non-crystalline silicon oxycarbide containing 9 atom % C but no H (simulation cell Si₄₂C₁₀O₆₄), one triplet O2 molecule, energetically preferred site in one glass model, centered 3.08 Å from the nearest atom of the unperturbed network, closest approach O–O at 3.04 Å, guest at rest; r²SCAN+rVV10 (remark: the glass is a bond-switching model; the search can miss sites where the gas takes an electron or reacts); q_Bader(molecule) -0.01 e; proportion of the isolated molecule's spin that remains localised on it 0.99; intramolecular bond distance 1.224 angstrom; largest atomic displacement u_max (glass atoms only) 0.01 angstrom; glass deformation energy E_def 0.00 eV
amorphous SiOCN (hydrogen content 11 at.%, cell composition Si₄₀O₄₀N₁₈C₁₀H₁₄), one CH4 molecule, energetically preferred site in one glass model, centered 2.94 Å from the nearest atom of the unperturbed network, closest approach H–H at 2.45 Å, guest at rest; r²SCAN+rVV10 (remark: the glass is a bond-switching model); q_Bader(molecule) -0.01 e; maximum intramolecular bond length d_max 1.094 angstrom; largest atomic displacement u_max (glass atoms only) 0.97 angstrom; glass deformation energy E_def -0.01 eV
densified amorphous SiO2, one NO molecule, at one cell's lowest site, centred 2.85 Å from the nearest atom of the undisturbed glass, closest contact N to O 2.70 Å, at rest; r²SCAN+rVV10 (remark: the glass is a bond-switching model; the search can miss sites where the gas takes an electron or reacts); q_Bader(molecule) -0.03 e; proportion of the isolated molecule's spin that remains localised on it 0.99; intramolecular bond distance 1.168 angstrom; largest atomic displacement u_max (glass atoms only) 0.04 angstrom; glass deformation energy E_def 0.01 eV
amorphous organosilicate dielectric (SiCOH) containing one -CH3 group per silicon atom (simulated as Si₂₂C₂₂O₃₃H₆₆), one CO molecule, guest stationary in the most stable position of one cell, its centre 2.31 Å from the nearest atom of the empty glass, nearest guest–host pair O–H at 2.62 Å; r²SCAN+rVV10 (remark: the glass is a bond-switching model); q_Bader(molecule) -0.02 e; intramolecular bond distance 1.138 angstrom; largest atomic displacement u_max (glass atoms only) 1.72 angstrom; glass deformation energy E_def 0.03 eV
amorphous SiBCN with 8% H (modelled as Si28B24N54C8H10), one CO molecule, at one cell's lowest site, centred 2.75 Å from the nearest atom of the undisturbed glass, closest contact C to Si 2.05 Å, at rest; r²SCAN+rVV10 (remark: the glass is a bond-switching model; bonds of the glass change; for the intact gas, which may also react with the glass; counted from a lower form of the glass); q_Bader(molecule) -0.14 e; intramolecular bond distance 1.137 angstrom; largest atomic displacement u_max (glass atoms only) 0.71 angstrom; glass deformation energy E_def 0.44 eV
C₉₆H₅₄ model of a-C:H at 36 at% H, one N2 molecule, guest stationary in the most stable position of one cell, its centre 2.15 Å from the nearest atom of the empty glass, nearest guest–host pair N–H at 2.16 Å; r²SCAN+rVV10 (remark: the glass is a bond-switching model; for the intact gas, which may also react with the glass); q_Bader(molecule) -0.10 e; intramolecular bond distance 1.117 angstrom; largest atomic displacement u_max (glass atoms only) 0.27 angstrom; glass deformation energy E_def 0.10 eV
fluorinated silica glass (SiOF) at 7 at.% F (simulated as Si₃₆F₈O₆₈), one N2 molecule, at the saddle point of the hop through one cell's limiting aperture, a ring window of 8 Si and 8 O atoms, centered 2.42 Å from the closest atom of the undeformed glass, nearest contact N–O 2.73 Å; r²SCAN+rVV10 (remark: the glass is a bond-switching model); q_Bader(molecule) -0.01 e; intramolecular bond distance 1.112 angstrom; largest atomic displacement u_max (glass atoms only) 0.36 angstrom; glass deformation energy E_def 0.20 eV
amorphous SiCN:H with a hydrogen content of 39 at.% (simulation cell Si₃₆N₂₂C₂₈H₅₄), one N2 molecule, at the saddle point of the hop through one cell's limiting aperture, centered 1.94 Å from the closest atom of the undeformed glass, nearest contact N–H 2.20 Å; r²SCAN+rVV10 (remark: the glass is a bond-switching model; a lower path may be missing); q_Bader(molecule) -0.04 e; intramolecular bond distance 1.112 angstrom; largest atomic displacement u_max (glass atoms only) 0.81 angstrom; glass deformation energy E_def 0.30 eV
organosilicate glass (SiCOH) with two methyl groups to three Si (modelled as Si27C18O45H54), one H2O molecule, at one cell's bottleneck, in a ring of 7 Si and 7 O atoms, centred 2.22 Å from the nearest atom of the undisturbed glass, closest contact H to H 1.95 Å, at the transition state; r²SCAN+rVV10 (remark: the glass is a bond-switching model; a lower path may be missing); q_Bader(molecule) -0.03 e; maximum intramolecular bond length d_max 0.965 angstrom; largest atomic displacement u_max (glass atoms only) 0.51 angstrom; glass deformation energy E_def 0.32 eV
amorphous Si4O5N2, one CO molecule, at one cell's bottleneck, in a ring of 8 Si, 3 N and 5 O atoms, centred 1.92 Å from the nearest atom of the undisturbed glass, closest contact C to O 2.34 Å, at the transition state; r²SCAN+rVV10 (remark: a learned potential made the glass; for the intact gas, which may also react with the glass); q_Bader(molecule) -0.04 e; intramolecular bond distance 1.139 angstrom; largest atomic displacement u_max (glass atoms only) 0.59 angstrom; glass deformation energy E_def 0.47 eV
amorphous SiN:H network in which H makes up 20% of the atoms (Si₄₄N₆₂H₂₆ cell), one CH4 molecule, at one cell's bottleneck, in a ring of 9 Si and 9 N atoms, centred 1.72 Å from the nearest atom of the undisturbed glass, closest contact H to H 1.74 Å, at the transition state; r²SCAN+rVV10 (remark: the glass is a bond-switching model); q_Bader(molecule) -0.03 e; maximum intramolecular bond length d_max 1.091 angstrom; largest atomic displacement u_max (glass atoms only) 0.95 angstrom; glass deformation energy E_def 0.72 eV
organosilicate glass (SiCOH) with 25% of its bridges as Si-CH₂-Si (Si₃₂C₁₆O₄₈H₃₂ model), one Cl2 molecule, guest stationary in the most stable position of one cell, its centre 2.44 Å from the nearest atom of the empty glass, nearest guest–host pair Cl–H at 2.62 Å; r²SCAN+rVV10 (remark: the glass is a bond-switching model; for the intact gas, which may also react with the glass); q_Bader(molecule) -0.02 e; intramolecular bond distance 1.995 angstrom; largest atomic displacement u_max (glass atoms only) 0.17 angstrom; glass deformation energy E_def 0.04 eV
a-HfSiO₄, one H2 molecule, saddle point at the diffusion bottleneck in one simulation cell, ring of 3 Hf + 2 Si + 5 O, center 2.06 Å from the nearest unperturbed host atom, closest contact d(H–O) = 2.22 Å; r²SCAN+rVV10 (remark: a learned potential made the glass; the top is approximate, as no saddle converged); q_Bader(molecule) 0.00 e; intramolecular bond distance 0.743 angstrom; largest atomic displacement u_max (glass atoms only) 0.32 angstrom; glass deformation energy E_def 0.22 eV
a-Si:H with 10 at.% H (H₁₂Si₁₀₈ model), one HF molecule, guest stationary in the most stable position of one cell, its centre 2.64 Å from the nearest atom of the empty glass, nearest guest–host pair H–Si at 2.40 Å; r²SCAN+rVV10 (remark: a learned potential made the glass; for the intact gas, which may also react with the glass); q_Bader(molecule) -0.11 e; intramolecular bond distance 0.956 angstrom; largest atomic displacement u_max (glass atoms only) 0.46 angstrom; glass deformation energy E_def 0.04 eV
a-Si₂N₂O, one triplet O2 molecule, energetically preferred site in one glass model, centered 2.42 Å from the nearest atom of the unperturbed network, closest approach O–O at 2.54 Å, guest at rest; r²SCAN+rVV10 (remark: a learned potential made the glass; the search can miss sites where the gas takes an electron or reacts); q_Bader(molecule) -0.09 e; proportion of the isolated molecule's spin that remains localised on it 0.97; intramolecular bond distance 1.223 angstrom; largest atomic displacement u_max (glass atoms only) 0.14 angstrom; glass deformation energy E_def 0.12 eV
Si₃₀C₁₀O₅₅H₃₀ supercell representing OSG (SiCOH) with 1 terminal methyl per 3 Si, one H2 molecule, one cell's bottleneck site, center-to-nearest-atom distance 2.01 Å in the unperturbed glass, closest contact pair H/H at 2.19 Å, evaluated at the saddle point; r²SCAN+rVV10 (remark: the glass is a bond-switching model); q_Bader(molecule) 0.00 e; intramolecular bond distance 0.743 angstrom; largest atomic displacement u_max (glass atoms only) 0.30 angstrom; glass deformation energy E_def 0.02 eV
amorphous SiO₂ (OH/Si = 1/6, modeled as Si₃₆O₇₅H₆), one NH3 molecule, guest stationary in the most stable position of one cell, its centre 1.99 Å from the nearest atom of the empty glass, nearest guest–host pair N–H at 1.57 Å; r²SCAN+rVV10 (remark: the glass is a bond-switching model); q_Bader(molecule) 0.09 e; maximum intramolecular bond length d_max 1.021 angstrom; largest atomic displacement u_max (glass atoms only) 0.81 angstrom; glass deformation energy E_def 0.31 eV
Si₃₂P₄O₇₄ supercell representing PSG with Si/P = 8, one H2 molecule, saddle point at the diffusion bottleneck in one simulation cell, ring of 9 Si + 2 P + 11 O, center 1.42 Å from the nearest unperturbed host atom, closest contact d(H–O) = 1.98 Å; r²SCAN+rVV10 (remark: the glass is a bond-switching model); q_Bader(molecule) -0.01 e; intramolecular bond distance 0.742 angstrom; largest atomic displacement u_max (glass atoms only) 0.92 angstrom; glass deformation energy E_def 0.31 eV
a-Al₂SiO₅, one H2O molecule, saddle point at the diffusion bottleneck in one simulation cell, ring of 4 Al + 2 Si + 6 O, center 1.54 Å from the nearest unperturbed host atom, closest contact d(H–O) = 1.48 Å; r²SCAN+rVV10 (remark: a learned potential made the glass; bonds of the glass change; for the intact gas, which may also react with the glass; a lower path may be missing); q_Bader(molecule) -0.06 e; maximum intramolecular bond length d_max 1.004 angstrom; largest atomic displacement u_max (glass atoms only) 0.90 angstrom; glass deformation energy E_def 1.73 eV
amorphous SiCN:H with a hydrogen content of 21 at.% (simulation cell Si₄₆N₃₂C₂₆H₂₈), one NO molecule, at one cell's bottleneck, in a ring of 9 Si, 4 C and 5 N atoms, centred 1.43 Å from the nearest atom of the undisturbed glass, closest contact N to H 1.84 Å, at the transition state; r²SCAN+rVV10 (remark: the glass is a bond-switching model; the search can miss sites where the gas takes an electron or reacts; for the intact gas, which may also react with the glass); q_Bader(molecule) -0.12 e; proportion of the isolated molecule's spin that remains localised on it 0.92; intramolecular bond distance 1.165 angstrom; largest atomic displacement u_max (glass atoms only) 0.91 angstrom; glass deformation energy E_def 0.83 eV
amorphous Si₄₄O₆₆ cell representing SiOₓ at x = 1.5, one H2 molecule, guest stationary in the most stable position of one cell, its centre 2.94 Å from the nearest atom of the empty glass, nearest guest–host pair H–O at 2.70 Å; r²SCAN+rVV10 (remark: the glass is a bond-switching model); q_Bader(molecule) 0.01 e; intramolecular bond distance 0.747 angstrom; largest atomic displacement u_max (glass atoms only) 0.05 angstrom; glass deformation energy E_def 0.00 eV
a-ZrO₂, one H2O molecule, guest stationary in the most stable position of one cell, its centre 2.12 Å from the nearest atom of the empty glass, nearest guest–host pair H–O at 1.31 Å; r²SCAN+rVV10 (remark: a learned potential made the glass; bonds of the glass change; for the intact gas, which may also react with the glass); q_Bader(molecule) -0.06 e; maximum intramolecular bond length d_max 1.102 angstrom; largest atomic displacement u_max (glass atoms only) 0.53 angstrom; glass deformation energy E_def 0.76 eV
a-AlN, one H2 molecule, at the saddle point of the hop through one cell's limiting aperture, a ring window of 3 Al and 3 N atoms, centered 1.74 Å from the closest atom of the undeformed glass, nearest contact H–N 1.70 Å; r²SCAN+rVV10 (remark: a learned potential made the glass; for the intact gas, which may also react with the glass); q_Bader(molecule) -0.22 e; intramolecular bond distance 0.762 angstrom; largest atomic displacement u_max (glass atoms only) 0.19 angstrom; glass deformation energy E_def 0.78 eV